DFT results

Experiment gives UAl3 (Pm-3m) a density of 6.7 g/cm³ (AuCu3 type, X-ray density). We ran DFT (r2SCAN) on UAl3 (Pm-3m) and found that its ρ_calc is 6.72 g/cm^3, its ΔE vs. competing phases is -37 meV atom⁻¹, its atomization energy per atom is 4.34 eV per atom and its DOS at E_F is 0.50 per eV per atom.